Computed values

r2SCAN run on low-density amorphous InGaZnO4 (4.75 g/cm³), O atom (bonded to 2 In and 2 Zn; 3.12 Å from the defect) at interstitial H (charge -1; as a hydroxyl; nearest metals In at 2.5 Å, Zn at 2.6 Å, In at 2.8 Å, Zn at 2.8 Å and Zn at 2.8 Å) (remark: such values missed their lab check; a learned potential made the glass; metals trap two of the electrons, and in HSE06 such forms are almost never as stable as charge +1; includes a lasting rearrangement of the glass) finished: ¹⁷O quadrupole coupling constant (C_Q) = 2.57 MHz, η (EFG) = 0.75